* CuKrAt(101) in P4/nmm: r2SCAN+D4 surface formation energy 0.08 J/m2
* cubic rhenium trioxide(111): r2SCAN meta-GGA surface formation energy 0.87 J/m2
* MgO in P63/mmc, (10-12) surface: r2SCAN meta-GGA surface formation energy 2.09 J/m2; vs expt.: MgO (Fm-3m): mean surface energy = 1 J/m² (298 K)
* V$_7$Pt(210) in Pm$\bar{3}$: DFT (PBE) surface formation energy 2.64 J/m2